Calculated properties

C3H6S (P21/c, No. 14) by r²SCAN+D4 → formation energy per atom -0.09 eV/atom